| Compound | Symmetry | Case | Theory | Energy relative to the Cm ordering with 33% unlike pairs [meV atom⁻¹] |
|---|---|---|---|---|
| ordered SnS1.5Se0.5 | Cm | Cm chemical order, 38% hetero-pairs | PBE+D3(BJ) | 0.740 |
| ordered SnS1.25Se0.75 | Cm | Cm chemical order, 54% hetero-pairs | PBE+D3(BJ) | -3.890 |
| Ga3AlN4 | Cm | Cm order with 29% unlike pairs | PET-MAD-S 1.6 (machine-learned potential) | -0.498 |